First-principles data

| Compound | Case | Theory | Remark | Core-level C 1s binding-energy shift (relative to C bonded to 3 F and C in gaseous CF3COOH) [eV] |
|---|---|---|---|---|
| dehydrated amorphous SiO2 surface exposing strained silicon atoms and bearing 1.4 free OH groups per square nanometer | C atom (bonded to 3 F and C) of intact adsorbed CF3COOH, adsorbed at an areal density of 0.69/nm² | PBEsol ΔSCF on r2SCAN+rVV10 geometries | not checked against measurements; one small patch, and a learned potential made the glass; the surface is metastable, as it has a lower form; at best metastable, as a reacted form is lower; less sure, as electrons probably drifted into a level that the hole pulls down | 0.60 |